First-principles data

At the r2SCAN level, YB$_{2}$C$_{2}$ (I4/mcm, no. 140) shows a heat of formation of -0.5 eV atom⁻¹.

According to r2SCAN, thiogallate-type CdAl$_{2}$S$_{4}$ has a heat of formation of -1.2 eV atom⁻¹.